Simulation summary

Within r²SCAN, Sb_{Ta} in tantalum pentoxide (space group #65) (1 in every 8 substituted) (remark: doubtful) is found to have a substitution energy of 5.8 eV. Within GGA-PBEsol, AuSnAs (space group #156) is found to have a density of states within about 0.2 eV of the Fermi level of 0.456 states/eV per atom and a mean Fermi velocity of 9.695 10⁵ m/s. The (11-20) surface of K2MgCoH6 (space group P-3m1) (8.6 Å film) was studied in DFT-LDA (remark: doubtful: it includes the strain energy of another functional's geometry), where its surface energy equals 0.3 J/m². LaCu₂P₂ (space group #129) was studied in r²SCAN+SOC, where its density of states within about 0.2 eV of the Fermi level equals 0.169 states/eV per atom. Within r²SCAN+D3(BJ)-ATM, Ag₂ZnSi₂ (space group #12) is found to have a density of states within about 0.4 eV of the Fermi level of 0.300 states/eV per atom. Within B3PW91, Ruddlesden-Popper barium orthostannate (space group #139) is found to have a theoretical widest gap near the Fermi level of 4.636 eV and a theoretical gap between filled and empty levels of 4.636 eV. Within r²SCAN, the (100) facet of Pb₂HgS₃ (space group #12) (film 12.0 angstroms in thickness) is found to have a surface energy of 0.3 J/m². Within GGA-PBEsol, Cs₂PdTeO₆ (space group #164) (remark: without LO-TO splitting) is found to have a top optical phonon of 675 cm⁻¹. Within PBEsol+DMFT, the (110) facet of PdNiIn₂ (space group #225) (film 4.5 angstroms in thickness) is found to have a largest lasting moment of a d shell in the paramagnet of 0.162 μB, a largest instantaneous moment of a d shell of 0.969 μB and a mass enhancement of the quasiparticles of 1.337. Within PET-OMat-S (machine-learned potential), Fe2Pd5 (space group C2/c) (remark: without LO-TO splitting) is found to have a top optical phonon of 217 cm⁻¹. Within PET-OMAD-S (machine-learned potential), Zr₂Ta₃Ge₄ (space group #14) is found to have a lowest optical phonon at the zone centre (negative if imaginary) of 81.40 cm⁻¹. The (100) surface of PdAuAgIn (space group I-4m2) (10.4 Å film) was studied in GGA-PBEsol, where its work function equals 4.5 eV. Within rMS-RPBEl, Pb_{Tl} (site 1 of 2) in RbLaTl₂I₆ (space group #146) (1 in every 6 substituted) is found to have a net spin moment of the cell of 1 μB and a largest spin moment on one atom of 0.318 μB. Neutral Va_{Rh} (next to 10 Rh and 2 V) in VRh₇ (space group #225) (32 atoms per supercell) was studied in HSE, where its density of states within about 0.4 eV of the Fermi level equals 0.791 states/eV per atom. Nb_{Zr} in AlB2-type zirconium diboride (1 in every 8 substituted) was studied in HSE, where its density of states within about 0.4 eV of the Fermi level equals 0.128 states/eV per atom. Br_{S} in Y₄SeS₂ (space group #166) (1 in every 8 substituted) was studied in optB86b-vdW (remark: doubtful: it includes the strain energy of another functional's geometry), where its substitution energy equals 2.2 eV. Within OFR2, MgIn2O4 (space group Imma) is found to have a theoretical widest gap near the Fermi level of 1.483 eV and a theoretical gap between filled and empty levels of 1.483 eV. The (101) facet of AgCuGa₄ (space group #123) (film 13.7 angstroms in thickness) was studied in MACE-MPA-0 (machine-learned potential) (remark: doubtful: the cells may differ in a second way, such as a distortion that only some of them made, so their differences needn't come from the stated change), where its surface energy equals 0.6 J/m². Within optB88-vdW, Al_{Sn} in SnGe₃ (space group #166) (1 in every 8 substituted) (remark: doubtful: it includes the strain energy of another functional's geometry) is found to have a substitution energy of -0.3 eV. Within r²SCAN+rVV10, Si_{N} (site 1 of 3) in InGa₅N₃As₃ (space group #156) (1 in every 12 substituted) is found to have a substitution energy of 1.5 eV. BaBi₄O₆Cl₂ (space group #139) was studied in HSE03, where its density of states within about 0.4 eV of the Fermi level equals 0.075 states/eV per atom. Neutral Vac_{S} (site 3 of 5) in Hf₃ZrS₅Te₃ (space group #6) (24-atom host supercell, chemical potentials taken from the elemental phases) was studied in rVV10, where its defect formation energy equals 4.3 eV. Within r²SCAN, the (110) facet of VWCr₂ (space group #225) (film 6.2 angstroms in thickness) is found to have a work function of 4.9 eV. Within r²SCAN, neutral Cu_{Sn} in Cu₇Sn (space group #225) (Sn-rich limit, 32-atom supercell) is found to have a defect formation energy of -0.4 eV. Rb₂OsO₄ (space group #121) was studied in sX-LDA, where its theoretical band gap equals 2.0 eV. Within AM05, the (11-20) surface of Mg2HgZnTe4 (space group P3m1) (9.0 Å film) is found to have an ionization potential of 5.4 eV. The (111) facet of Ca₂RuH₆ (space group #225) (film 16.4 angstroms in thickness) was studied in DFT-LDA, where its electron affinity equals 1.9 eV. Within r²SCAN, the (100) facet of HfMoN₂ (space group #62) (film 13.6 angstroms in thickness) is found to have a density of states within about 0.2 eV of the Fermi level of 0.305 states/eV per atom. Ge₃SSe₅ (space group #157) was studied in PET-MAD-S 1.6+D3(BJ) (machine-learned potential), where its volume equals 22 Å³ per atom. Within GGA-PBEsol, Nb substituting for Ti (site 3 of 4) in HfTi4C2N3 (space group R3m) (1 in 16) is found to have a density of states within about 0.4 eV of the Fermi level of 0.336 states/eV per atom. Within GGA-PBEsol, the (100) facet of MgLaPdSi₂ (space group #119) (film 12.5 angstroms in thickness) is found to have a surface energy of 1.5 J/m². Within GGA-PBEsol, Fe_{Ni} in Ca₃NiGa₃ (space group #2) (1 in every 4 substituted) is found to have a density of states within about 0.4 eV of the Fermi level of 0.697 states/eV per atom, a spin polarisation near the Fermi level of -4.65 %, a net spin moment of the cell of 1.185 μB and a largest spin moment on one atom of 1.683 μB.